Calculated properties

| crystal | case | method | remark | result |
|---|---|---|---|---|
| cubic diamond (carbon) | Pt at a substitutional site (Pt_C), charge +1, spin 1/2, about C3v symmetry, nucleus: C with 3 C at 1.50 Å and 1 Pt at 1.86 Å, with the most spin | DD-PBE0 on HSE06 geometries | - | A_iso(¹³C) 51.1 MHz; dipolar part of the ¹³C hyperfine interaction, (A∥ − A_iso)/2 44.6 MHz; integrated spin magnetization in the atom's Voronoi volume 0.347 electrons |
| 4H-silicon carbide | complex formed by P on the Si site and P on the C site (P_Si–P_C), 4H polytype, charge +1, spin 1/2, on the hexagonal site of C and the quasi-cubic site of Si, about Cs symmetry, nucleus: C with 1 P at 1.79 Å and 3 Si at 1.90 to 1.93 Å, 1.79 Å from the atom with the most spin, mean of 2 alike | HSE | this charge is never the stable one | A_iso(¹³C) 27.1 MHz; dipolar part of the ¹³C hyperfine interaction, (A∥ − A_iso)/2 2.01 MHz; integrated spin magnetization in the atom's Voronoi volume 0.031 electrons; integrated s spin density inside the atomic PAW sphere 0.004 electrons; N_p↑ − N_p↓ in the atom's PAW sphere 0.004 electrons |